Simulation summary

Sr2ScTaO6 (P4/mmm, no. 123) by SevenNet-0 (machine-learned potential) -> incompressibility 149 GPa
MnZnTe2 (P-3m1, no. 164) by MACE-MPA-0 (machine-learned potential) -> incompressibility 48 GPa
zincblende Si0.5Ge0.5 by r2SCAN -> incompressibility 84 GPa
L12 MnPt3 by PBE (remark: doubtful) -> incompressibility 218 GPa
bcc Co by EAM (force field) (remark: doubtful: the cell is unstable against strain in DFT) -> incompressibility 203 GPa; vs observed: Co (hcp, P63/mmc): bulk modulus 190.3 GPa (298 K, self-consistent average of single-crystal elastic constants)
TiSiO4 (F-43m, no. 216) by PET-MAD-S 1.6 (machine-learned potential) -> incompressibility 111 GPa
Hf2N2S (P63/mmc) by PET-MAD-S 1.6 (machine-learned potential) -> incompressibility 169 GPa
GeSSe (P3m1, no. 156) by PBE+D3 -> incompressibility 37 GPa